Relaxed structures from a DFT study of interstitial O near the interface of GeO2 on Ge(001)

They can include metastable forms and reference structures, such as a clean host or a free molecule. Learned potentials proposed many of the starting structures, and made any amorphous part.

A periodic cell (Ge124H6O64, charge -2), relaxed in r2SCAN:
194
Lattice="11.3532 0 0 0 11.3532 0 0.4811 -0.3806 28.5721" pbc="T T T"
O 4.976 4.782 0.138
H 4.344 9.265 0.085
O 5.779 0.424 0.53
O 3.14 2.778 0.845
O 8.567 8.193 0.782
H 11.106 5.341 0.976
Ge 7.16 1.293 1.279
Ge 2.009 7.387 1.255
Ge 9.758 9.416 1.345
Ge 1.956 1.604 1.498
Ge 10.139 4.291 1.522
Ge 3.83 9.118 1.505
Ge 4.248 3.988 1.551
Ge 7.419 7.087 1.643
Ge 8.59 11.159 2.645
Ge 0.193 8.339 2.673
Ge 3.065 11.134 2.721
Ge 0.156 2.714 2.778
Ge 5.896 2.727 2.829
Ge 2.912 5.604 2.77
Ge 5.721 8.336 2.858
Ge 8.715 5.56 3.003
Ge 10.052 1.216 4.11
Ge 4.471 1.214 4.186
Ge 1.532 4.159 4.219
Ge 1.518 9.839 4.16
Ge 7.177 9.826 4.181
Ge 7.25 4.12 4.31
Ge 4.392 6.873 4.287
Ge 10.191 7.001 4.271
Ge 3.025 2.706 5.547
Ge 8.712 2.667 5.609
Ge 2.967 8.399 5.591
Ge 8.68 8.438 5.575
Ge 0.124 11.232 5.601
Ge 5.828 5.517 5.713
Ge 0.192 5.561 5.704
Ge 5.86 11.232 5.678
Ge 1.573 1.311 6.994
Ge 7.275 7.006 7.031
Ge 4.404 9.801 7.042
Ge 7.293 1.293 7.078
Ge 4.407 4.079 7.079
Ge 10.103 4.114 7.057
Ge 1.609 6.987 7.091
Ge 10.073 9.821 7.057
Ge 2.998 -0.09 8.423
Ge 8.692 5.584 8.432
Ge 8.705 -0.103 8.505
Ge 0.204 2.728 8.462
Ge 5.871 2.711 8.483
Ge 3.052 5.572 8.48
Ge 0.174 8.417 8.466
Ge 5.861 8.413 8.466
Ge 4.421 1.298 9.883
Ge 10.144 1.314 9.909
Ge 1.627 4.148 9.89
Ge 7.282 4.182 9.865
Ge 4.466 6.99 9.913
Ge 10.106 6.981 9.884
Ge 1.612 9.838 9.867
Ge 7.257 9.845 9.92
Ge 0.231 -0.108 11.306
Ge 5.817 -0.089 11.334
Ge 3.058 2.745 11.328
Ge 8.744 2.811 11.264
Ge 0.229 5.598 11.274
Ge 5.882 5.566 11.322
Ge 8.693 8.415 11.311
Ge 3.067 8.467 11.292
Ge 7.223 1.454 12.631
Ge 1.673 1.275 12.746
Ge 10.208 4.169 12.709
Ge 1.632 7.043 12.682
Ge 7.278 6.987 12.747
Ge 10.153 9.823 12.708
Ge 4.45 4.19 12.784
Ge 4.425 9.839 12.827
Ge 8.659 -0.001 13.897
Ge 0.283 2.716 14.113
Ge 3.003 5.648 14.143
Ge 8.826 5.642 14.079
Ge 5.867 2.789 14.224
Ge 0.266 8.42 14.165
Ge 5.84 8.379 14.214
Ge 3.048 -0.078 14.31
Ge 10.125 1.244 15.378
Ge 7.355 9.906 15.351
Ge 1.672 4.163 15.55
Ge 7.48 4.193 15.486
Ge 10.218 6.99 15.601
Ge 4.538 1.294 15.724
Ge 4.226 7.129 15.708
Ge 1.565 9.85 15.751
Ge 9.187 8.967 16.615
O 7.045 5.45 16.698
Ge 9.022 2.865 16.779
Ge 10.913 10.807 16.778
Ge 6.048 -0.205 16.948
Ge 11.382 5.286 16.939
Ge 3.374 3.078 16.979
O 10.198 4.038 17.349
Ge 5.423 5.741 17.29
Ge 2.9 8.489 17.332
O 4.727 4.128 17.481
H 6.918 0.604 17.907
O 8.323 8.777 18.184
O 8.371 2.241 18.321
H 0.567 5.631 18.311
O 10.889 0.296 18.375
O 2.547 2.672 18.508
Ge 4.652 9.821 18.453
O 2.03 7.455 18.582
O 5.634 6.444 18.907
O 3.894 -0.129 19.253
O 10.58 7.54 19.403
Ge 9.127 8.503 19.702
O 1.077 9.742 19.667
Ge 8.361 3.082 19.84
O 6.998 4.201 19.751
Ge 0.887 8.012 19.801
O 5.468 9.035 19.849
Ge 11.111 10.869 19.909
O 9.909 3.826 20.087
Ge 2.781 3.136 20.17
Ge 6.191 7.489 20.211
O 4.04 4.354 20.292
O 9.68 9.992 20.455
O 7.898 7.676 20.614
O 1.35 3.935 20.754
Ge 4.022 0.301 20.93
Ge 5.673 4.541 20.851
O 11.658 0.723 21.012
O 3.069 1.737 21.167
O 8.1 1.955 21.154
O 5.693 0.65 21.33
Ge 11.077 3.877 21.374
O 5.853 6.208 21.467
O 1.185 7.584 21.469
O 3.481 10.315 21.903
Ge 6.633 1.899 22.105
O 10.789 5.422 22.089
O 5.903 3.484 22.222
O 5.624 8.423 22.447
O 10.739 2.708 22.621
Ge 11.346 1.074 22.697
Ge 11.69 6.736 22.765
Ge 4.395 9.498 23.15
O 10.191 -0.077 23.264
Ge 6.026 6.992 23.484
O 7.659 6.299 23.567
O 10.345 7.565 23.567
O 1.419 0.999 23.698
O 7.018 1.502 23.741
O 3.459 2.942 23.73
O 4.53 6.051 23.805
O 1.61 6.256 23.856
O 3.185 8.595 24.023
H 3.89 3.719 24.108
O 5.027 10.784 24.148
Ge 9.142 6.659 24.513
Ge 3.125 6.904 24.488
O 7.92 10.328 24.514
Ge 6.565 0.072 24.629
Ge 2.134 2.288 24.649
Ge 9.509 -0.316 24.871
O 0.934 3.529 24.859
O 5.943 8.035 24.949
O 9.976 5.191 24.989
O 10.332 9.724 25.637
H 9.452 0.965 25.676
Ge 11.145 4.285 25.932
O 8.605 7.523 25.941
O 2.785 1.596 26.113
O 3.053 6.618 26.205
O 6.403 0.626 26.275
Ge 6.934 7.881 26.364
O 1.566 10.333 26.373
O 10.29 2.974 26.737
O 0.5 7.743 26.747
Ge 11.501 9.435 26.876
Ge 2.599 0.174 27.098
O 0.731 5.107 27.152
O 6.269 6.515 27.216
O 6.768 9.35 27.297
Ge 1.695 6.589 27.373
O 4.125 10.72 27.388
Ge 5.868 10.853 27.5
O 8.069 4.332 27.633
Ge 9.297 3.188 28.191
Ge 6.893 5.392 28.42
O 8.527 1.615 28.474
O 10.87 9.841 28.455
O 1.754 0.6 28.559

A periodic cell (Ge124H6O64, charge -1, net moment 1 μB), relaxed in r2SCAN:
194
Lattice="11.3532 0 0 0 11.3532 0 0.4811 -0.3806 28.5721" pbc="T T T"
O 4.993 4.801 0.132
H 4.349 9.275 0.077
O 5.807 0.452 0.55
O 3.153 2.798 0.841
O 8.577 8.22 0.788
H 11.13 5.377 0.99
Ge 7.188 1.321 1.289
Ge 2.024 7.406 1.27
Ge 9.765 9.45 1.336
Ge 1.963 1.626 1.482
Ge 4.266 4.004 1.54
Ge 10.162 4.322 1.523
Ge 3.848 9.143 1.5
Ge 7.435 7.105 1.638
Ge 0.199 8.364 2.665
Ge 3.062 11.154 2.719
Ge 8.601 11.176 2.655
Ge 0.169 2.734 2.774
Ge 5.908 2.747 2.829
Ge 2.931 5.618 2.764
Ge 5.732 8.346 2.859
Ge 8.727 5.579 3.004
Ge 10.066 1.239 4.106
Ge 4.484 1.23 4.177
Ge 1.545 4.178 4.213
Ge 7.186 9.842 4.181
Ge 1.525 9.855 4.158
Ge 7.262 4.14 4.306
Ge 4.401 6.889 4.284
Ge 10.204 7.02 4.266
Ge 3.028 2.713 5.545
Ge 8.714 2.678 5.609
Ge 2.97 8.408 5.59
Ge 8.683 8.445 5.575
Ge 0.124 11.24 5.6
Ge 5.83 5.526 5.71
Ge 0.198 5.572 5.698
Ge 5.86 11.241 5.675
Ge 1.577 1.319 6.987
Ge 10.107 4.123 7.049
Ge 7.279 7.013 7.025
Ge 4.407 9.809 7.037
Ge 7.295 1.299 7.073
Ge 4.414 4.086 7.073
Ge 1.613 6.993 7.086
Ge 10.076 9.828 7.054
Ge 2.992 -0.093 8.419
Ge 8.686 5.579 8.427
Ge 8.698 -0.106 8.501
Ge 0.198 2.726 8.457
Ge 5.866 2.707 8.481
Ge 3.045 5.566 8.476
Ge 0.166 8.411 8.464
Ge 5.856 8.412 8.46
Ge 4.413 1.294 9.877
Ge 10.14 1.309 9.901
Ge 1.622 4.14 9.884
Ge 7.28 4.175 9.86
Ge 4.464 6.984 9.902
Ge 10.096 6.975 9.877
Ge 1.606 9.833 9.859
Ge 7.254 9.838 9.914
Ge 0.217 -0.123 11.301
Ge 5.803 -0.105 11.325
Ge 3.044 2.731 11.326
Ge 8.729 2.791 11.261
Ge 0.212 5.58 11.266
Ge 5.87 5.553 11.316
Ge 3.051 8.448 11.284
Ge 8.68 8.4 11.308
Ge 7.21 1.432 12.625
Ge 1.658 1.259 12.74
Ge 10.196 4.15 12.7
Ge 1.617 7.026 12.669
Ge 7.264 6.972 12.742
Ge 10.141 9.808 12.702
Ge 4.439 4.175 12.775
Ge 4.414 9.822 12.813
Ge 8.638 -0.026 13.897
Ge 0.259 2.689 14.11
Ge 2.985 5.627 14.132
Ge 8.804 5.611 14.069
Ge 5.848 2.762 14.217
Ge 0.248 8.394 14.157
Ge 5.819 8.356 14.208
Ge 3.025 -0.109 14.298
Ge 7.335 9.88 15.348
Ge 10.102 1.219 15.378
Ge 1.655 4.14 15.534
Ge 7.468 4.158 15.479
Ge 10.199 6.96 15.585
Ge 4.519 1.263 15.709
Ge 4.206 7.106 15.696
Ge 1.552 9.816 15.745
Ge 9.17 8.934 16.606
O 7.028 5.426 16.673
Ge 9.008 2.84 16.788
Ge 10.896 10.772 16.762
Ge 11.367 5.262 16.929
Ge 6.031 11.126 16.946
Ge 3.351 3.045 16.964
O 10.193 4.01 17.341
Ge 5.405 5.71 17.266
Ge 2.894 8.467 17.34
O 4.713 4.093 17.438
H 6.909 0.607 17.877
O 8.323 8.745 18.179
O 8.362 2.236 18.335
H 0.563 5.622 18.29
O 10.862 0.251 18.358
O 2.53 2.651 18.492
Ge 4.648 9.802 18.465
O 2.025 7.434 18.584
O 5.612 6.448 18.861
O 3.893 -0.145 19.257
O 10.584 7.511 19.405
O 6.971 4.197 19.747
Ge 9.125 8.467 19.699
O 1.069 9.723 19.661
Ge 8.345 3.095 19.847
Ge 0.887 7.993 19.809
O 5.464 9.01 19.854
Ge 11.095 10.841 19.903
O 9.881 3.868 20.094
Ge 2.762 3.125 20.154
Ge 6.186 7.455 20.184
O 4.031 4.33 20.269
O 9.67 9.958 20.454
O 7.891 7.632 20.595
O 1.331 3.937 20.715
Ge 4.016 0.303 20.933
Ge 5.652 4.533 20.859
O 11.632 0.711 20.993
O 3.038 1.724 21.153
O 8.097 1.968 21.161
O 5.685 0.667 21.326
Ge 11.068 3.887 21.366
O 5.818 6.207 21.45
O 1.197 7.574 21.476
O 3.486 10.32 21.914
Ge 6.63 1.905 22.112
O 10.807 5.418 22.12
O 5.893 3.487 22.236
O 5.634 8.435 22.474
O 10.74 2.709 22.605
Ge 11.327 1.069 22.678
Ge 11.703 6.741 22.782
O 10.162 -0.07 23.249
Ge 4.405 9.516 23.164
Ge 6.036 7.027 23.529
O 7.663 6.322 23.595
O 10.354 7.575 23.572
O 1.39 0.99 23.698
O 7.036 1.501 23.742
O 3.448 2.921 23.705
O 4.544 6.079 23.847
O 1.616 6.284 23.897
O 3.191 8.623 24.043
H 3.894 3.685 24.091
O 5.038 10.804 24.16
Ge 9.156 6.681 24.531
Ge 3.135 6.937 24.514
Ge 6.581 0.081 24.64
Ge 2.124 2.278 24.633
O 7.932 10.328 24.555
Ge 9.529 -0.316 24.873
O 0.947 3.541 24.857
O 10.001 5.226 25.032
O 5.955 8.077 24.985
O 10.397 9.73 25.607
H 9.489 0.959 25.691
Ge 11.182 4.307 25.945
O 8.628 7.558 25.957
O 2.782 1.583 26.093
O 3.066 6.689 26.242
O 6.423 0.648 26.285
Ge 6.959 7.916 26.387
O 1.622 10.279 26.418
O 10.329 2.999 26.757
O 0.47 7.742 26.862
Ge 11.511 9.449 26.895
Ge 2.618 0.176 27.099
O 0.797 5.108 27.168
O 6.294 6.54 27.225
O 6.788 9.373 27.341
Ge 1.716 6.609 27.402
O 4.153 10.758 27.434
Ge 5.896 10.884 27.517
O 8.092 4.348 27.64
Ge 9.323 3.209 28.197
Ge 6.913 5.408 28.417
O 10.836 9.9 28.447
O 8.56 1.636 28.489
O 1.759 0.623 28.551

A periodic cell (Ge124H6O64), relaxed in r2SCAN:
194
Lattice="11.3532 0 0 0 11.3532 0 0.4811 -0.3806 28.5721" pbc="T T T"
O 4.975 4.844 0.099
H 4.333 9.3 0.07
O 5.867 0.416 0.476
O 3.123 2.834 0.817
O 8.551 8.27 0.774
H 11.098 5.446 1.016
Ge 7.185 1.331 1.254
Ge 2.027 7.447 1.293
Ge 9.744 9.494 1.312
Ge 1.936 1.66 1.452
Ge 4.25 4.036 1.499
Ge 10.134 4.377 1.527
Ge 3.837 9.196 1.494
Ge 7.396 7.143 1.58
Ge 0.165 8.398 2.647
Ge 3.009 11.192 2.723
Ge 8.577 11.203 2.65
Ge 0.138 2.77 2.753
Ge 5.875 2.759 2.786
Ge 2.922 5.64 2.752
Ge 5.705 8.367 2.848
Ge 8.665 5.621 2.985
Ge 10.029 1.284 4.091
Ge 4.447 1.267 4.162
Ge 1.51 4.214 4.195
Ge 10.153 7.057 4.246
Ge 1.475 9.885 4.152
Ge 7.151 9.874 4.168
Ge 7.202 4.169 4.279
Ge 4.367 6.921 4.275
Ge 2.975 2.739 5.54
Ge 8.652 2.713 5.59
Ge 2.92 8.432 5.576
Ge 8.632 8.473 5.573
Ge 11.418 11.27 5.593
Ge 5.77 5.548 5.708
Ge 0.141 5.601 5.676
Ge 5.81 11.266 5.661
Ge 1.514 1.35 6.978
Ge 10.038 4.16 7.028
Ge 7.223 7.04 7.018
Ge 4.348 9.835 7.018
Ge 7.231 1.336 7.058
Ge 4.341 4.121 7.076
Ge 1.553 7.024 7.068
Ge 10.015 9.869 7.053
Ge 2.923 -0.081 8.402
Ge 11.461 2.755 8.441
Ge 8.617 5.602 8.429
Ge 5.781 8.434 8.45
Ge 8.62 -0.067 8.498
Ge 5.794 2.736 8.476
Ge 2.941 5.58 8.491
Ge 11.454 8.435 8.45
Ge 4.321 1.323 9.85
Ge 10.054 1.356 9.903
Ge 1.481 4.17 9.906
Ge 7.204 4.202 9.865
Ge 4.388 6.998 9.889
Ge 10.034 7.009 9.868
Ge 1.532 9.857 9.854
Ge 7.172 9.874 9.897
Ge 5.714 -0.06 11.301
Ge 11.483 -0.089 11.286
Ge 2.908 2.728 11.288
Ge 8.642 2.831 11.295
Ge 5.779 5.568 11.323
Ge 11.421 5.602 11.336
Ge 2.956 8.437 11.274
Ge 8.616 8.438 11.268
Ge 7.121 1.46 12.633
Ge 4.3 4.149 12.716
Ge 1.537 7.031 12.704
Ge 7.22 7.01 12.693
Ge 10.061 9.848 12.68
Ge 1.526 1.297 12.754
Ge 10.012 4.213 12.829
Ge 4.317 9.86 12.753
Ge 8.57 0.012 13.898
Ge 2.904 5.574 14.145
Ge 5.812 8.445 14.08
Ge 11.495 8.426 14.142
Ge 2.89 -0.141 14.25
Ge 5.686 2.772 14.188
Ge 11.503 2.75 14.166
Ge 8.558 5.677 14.249
Ge 7.31 9.886 15.337
Ge 9.891 1.378 15.404
Ge 4.407 6.998 15.515
Ge 4.421 1.174 15.638
Ge 1.599 4.115 15.644
Ge 6.834 4.46 15.622
Ge 10.127 7.028 15.623
Ge 1.464 9.797 15.739
O 5.749 5.895 16.3
Ge 9.131 9.006 16.671
Ge 8.613 3.045 16.775
Ge 10.814 10.907 16.78
Ge 5.953 11.085 16.907
Ge 3.326 2.88 17.006
Ge 11.232 5.281 16.97
O 9.803 4.264 17.205
Ge 2.91 8.303 17.242
O 4.808 3.796 17.445
H 6.779 0.621 17.835
Ge 4.537 5.536 18.043
O 8.277 8.813 18.239
O 8.401 2.167 18.308
O 10.926 0.315 18.396
H 0.337 5.521 18.392
Ge 4.602 9.693 18.401
O 1.914 7.355 18.467
O 2.511 2.596 18.565
O 3.909 -0.226 19.206
O 5.864 6.087 19.324
O 10.514 7.527 19.41
O 1.091 9.672 19.57
Ge 0.847 7.953 19.743
Ge 8.665 2.952 19.845
Ge 9.101 8.538 19.753
O 5.375 8.829 19.756
O 7.526 4.275 19.851
Ge 11.187 10.844 19.908
O 10.329 3.465 19.966
O 4.283 4.279 20.044
Ge 2.978 3.077 20.182
Ge 6.177 7.485 20.528
O 9.732 10.017 20.464
Ge 5.978 4.572 20.646
O 7.9 7.784 20.752
Ge 4.179 0.21 20.869
O 1.651 3.937 20.913
O 0.497 0.628 21.029
O 8.317 1.818 21.131
O 5.884 0.462 21.208
O 3.321 1.692 21.171
Ge 11.324 3.783 21.364
O 1.203 7.526 21.405
O 6.054 6.04 21.708
O 3.599 10.243 21.846
O 5.958 3.32 21.9
Ge 6.768 1.787 21.951
O 10.882 5.329 22.005
O 5.651 8.248 22.342
O 10.95 2.661 22.642
Ge 11.501 1.007 22.702
Ge 11.729 6.672 22.715
Ge 4.497 9.422 23.093
O 10.308 -0.114 23.246
Ge 6.096 6.782 23.489
O 10.371 7.484 23.508
O 7.065 1.475 23.633
O 1.549 0.95 23.742
O 3.58 2.927 23.75
O 7.737 6.122 23.721
O 4.547 5.964 23.916
O 1.639 6.259 23.86
H 3.901 3.795 24.034
O 3.274 8.555 23.97
O 5.163 10.686 24.082
Ge 3.155 6.892 24.501
O 8.028 10.319 24.506
Ge 6.667 0.06 24.554
Ge 9.23 6.613 24.556
Ge 2.253 2.273 24.655
O 6.048 8.015 24.813
Ge 9.627 11.005 24.848
O 1.076 3.528 24.925
O 10.154 5.222 25.084
O 10.471 9.679 25.583
H 9.59 0.92 25.677
O 8.685 7.552 25.941
Ge 11.304 4.288 26.002
O 2.88 1.56 26.12
O 6.463 0.629 26.199
O 3.065 6.761 26.244
Ge 6.99 7.891 26.27
O 1.674 10.223 26.447
O 10.407 3.006 26.807
Ge 11.533 9.444 26.919
O 0.455 7.73 27.012
Ge 2.66 0.147 27.095
O 6.301 6.516 27.102
O 0.909 5.095 27.237
O 6.765 9.329 27.238
Ge 1.764 6.631 27.44
O 4.198 10.74 27.424
Ge 5.94 10.871 27.433
O 8.097 4.351 27.618
Ge 9.338 3.235 28.194
Ge 6.902 5.432 28.342
O 10.8 9.958 28.43
O 1.775 0.595 28.535
O 8.586 1.659 28.485

A periodic cell (Ge124H6O64), relaxed in r2SCAN:
194
Lattice="11.3532 0 0 0 11.3532 0 0.4811 -0.3806 28.5721" pbc="T T T"
O 5.006 4.818 0.124
H 4.343 9.288 0.065
O 5.828 0.485 0.565
O 3.161 2.816 0.838
O 8.584 8.245 0.792
H 11.156 5.406 1.005
Ge 7.212 1.345 1.296
Ge 2.037 7.426 1.289
Ge 9.769 9.481 1.326
Ge 1.966 1.645 1.464
Ge 4.282 4.019 1.527
Ge 10.183 4.349 1.522
Ge 3.862 9.167 1.493
Ge 7.446 7.12 1.629
Ge 0.201 8.388 2.659
Ge 3.053 11.17 2.718
Ge 8.609 11.191 2.662
Ge 0.178 2.749 2.769
Ge 5.919 2.765 2.826
Ge 2.949 5.629 2.759
Ge 5.739 8.353 2.857
Ge 8.736 5.595 3.001
Ge 10.077 1.257 4.102
Ge 4.494 1.243 4.167
Ge 1.556 4.193 4.205
Ge 1.528 9.867 4.159
Ge 7.191 9.853 4.178
Ge 7.271 4.156 4.302
Ge 4.407 6.902 4.283
Ge 10.213 7.034 4.26
Ge 3.029 2.716 5.542
Ge 8.714 2.685 5.607
Ge 2.971 8.415 5.59
Ge 8.684 8.448 5.573
Ge 0.121 11.246 5.6
Ge 5.831 5.532 5.707
Ge 0.201 5.579 5.691
Ge 5.86 11.246 5.671
Ge 1.579 1.322 6.98
Ge 10.111 4.128 7.042
Ge 7.281 7.016 7.019
Ge 4.408 9.813 7.034
Ge 7.296 1.302 7.067
Ge 4.419 4.089 7.065
Ge 1.615 6.996 7.08
Ge 10.077 9.832 7.05
Ge 2.987 -0.098 8.416
Ge 8.68 5.571 8.422
Ge 8.69 -0.112 8.497
Ge 0.192 2.722 8.453
Ge 5.859 2.699 8.479
Ge 3.037 5.555 8.473
Ge 0.156 8.402 8.461
Ge 5.852 8.41 8.456
Ge 4.406 1.288 9.873
Ge 10.135 1.301 9.892
Ge 1.617 4.13 9.881
Ge 7.277 4.165 9.855
Ge 4.462 6.974 9.891
Ge 10.086 6.967 9.873
Ge 1.599 9.826 9.851
Ge 7.251 9.83 9.91
Ge 0.205 -0.138 11.296
Ge 5.79 -0.12 11.317
Ge 3.032 2.717 11.325
Ge 8.715 2.769 11.257
Ge 5.861 5.54 11.311
Ge 0.196 5.561 11.259
Ge 3.036 8.427 11.273
Ge 8.668 8.385 11.306
Ge 7.197 1.411 12.62
Ge 1.645 1.243 12.734
Ge 10.185 4.13 12.691
Ge 1.603 7.008 12.657
Ge 7.253 6.955 12.739
Ge 10.13 9.794 12.697
Ge 4.43 4.16 12.768
Ge 4.404 9.803 12.8
Ge 8.621 -0.05 13.897
Ge 0.239 2.664 14.107
Ge 2.969 5.607 14.121
Ge 8.787 5.583 14.061
Ge 5.833 2.739 14.212
Ge 5.8 8.334 14.203
Ge 11.586 8.371 14.15
Ge 3.005 -0.138 14.287
Ge 7.318 9.854 15.346
Ge 10.084 1.194 15.378
Ge 1.642 4.117 15.519
Ge 7.458 4.126 15.473
Ge 10.184 6.933 15.572
Ge 4.504 1.233 15.696
Ge 4.189 7.082 15.686
Ge 1.542 9.786 15.741
Ge 9.155 8.903 16.599
O 7.015 5.404 16.651
Ge 8.997 2.816 16.795
Ge 10.883 10.741 16.75
Ge 3.333 3.015 16.948
Ge 11.356 5.239 16.919
Ge 6.018 11.104 16.944
Ge 5.393 5.682 17.244
O 10.192 3.981 17.333
Ge 2.89 8.447 17.345
O 4.705 4.06 17.397
H 6.902 0.606 17.851
O 8.323 8.715 18.174
O 10.839 0.211 18.345
O 8.355 2.232 18.346
H 0.559 5.617 18.272
O 2.51 2.636 18.474
Ge 4.644 9.785 18.476
O 2.019 7.417 18.584
O 5.593 6.46 18.814
O 3.892 -0.158 19.258
O 10.586 7.486 19.411
O 6.948 4.196 19.741
Ge 9.123 8.436 19.699
O 1.062 9.708 19.661
Ge 0.887 7.978 19.817
Ge 8.333 3.108 19.852
O 5.458 8.99 19.859
Ge 11.079 10.819 19.899
Ge 2.743 3.114 20.138
O 9.857 3.904 20.102
O 4.024 4.306 20.244
Ge 6.179 7.427 20.161
O 9.659 9.93 20.452
O 7.883 7.595 20.58
O 1.313 3.939 20.684
Ge 4.01 0.306 20.931
Ge 5.633 4.525 20.863
O 11.604 0.703 20.978
O 3.005 1.712 21.136
O 8.093 1.981 21.165
O 5.676 0.684 21.32
Ge 11.06 3.897 21.361
O 5.782 6.205 21.429
O 1.211 7.563 21.483
O 3.49 10.325 21.919
Ge 6.627 1.91 22.115
O 5.882 3.49 22.245
O 10.825 5.413 22.151
O 5.645 8.446 22.501
O 10.74 2.713 22.595
Ge 11.307 1.067 22.663
Ge 11.717 6.745 22.798
O 10.135 -0.063 23.238
Ge 4.413 9.535 23.173
O 7.667 6.348 23.629
Ge 6.048 7.067 23.581
O 10.365 7.586 23.578
O 1.357 0.985 23.702
O 7.053 1.501 23.738
O 3.435 2.901 23.676
O 4.561 6.111 23.892
O 1.623 6.313 23.935
H 3.91 3.64 24.077
O 3.199 8.652 24.063
O 5.048 10.825 24.166
Ge 3.144 6.97 24.539
Ge 6.595 0.089 24.647
Ge 2.115 2.272 24.619
Ge 9.172 6.705 24.552
O 7.944 10.329 24.595
Ge 9.547 -0.312 24.877
O 0.969 3.561 24.865
O 5.969 8.126 25.024
O 10.027 5.262 25.078
O 10.455 9.743 25.586
H 9.522 0.957 25.704
Ge 11.22 4.334 25.961
O 8.653 7.596 25.976
O 2.784 1.57 26.073
O 6.441 0.669 26.291
O 3.077 6.76 26.277
Ge 6.988 7.954 26.413
O 1.675 10.229 26.465
O 10.37 3.025 26.777
Ge 11.521 9.464 26.913
O 11.801 7.749 26.971
Ge 2.636 0.178 27.096
O 0.854 5.12 27.188
O 6.319 6.564 27.23
Ge 1.736 6.637 27.43
O 6.806 9.394 27.39
O 4.177 10.794 27.473
Ge 5.921 10.914 27.529
O 8.112 4.359 27.646
Ge 9.349 3.229 28.201
Ge 6.929 5.422 28.41
O 10.807 9.952 28.441
O 1.762 0.645 28.537
O 8.595 1.654 28.503
